Simulation summary

In experiments on KCl (Fm-3m), the melting point is 770 °C (rock-salt). According to r²SCAN, rock-salt KCl (space group Fm3̄m) has a melting point of 963.9 K.
At the PBEsol+D4 level, 2H delafossite CuGaO₂ (biaxial ε_∥ = +2%, (0001) plane) shows a static relative permittivity of 11.
According to PBE+U, KCu2CoF7 (space group C2/c) has an average volume per atom of 14 Å³ per atom.
At the TPSS level, Ir3Co (space group Cmmm) (+2.25% biaxial strain in the (001) plane) shows a net magnetic moment μ of 0.0 μB per atom.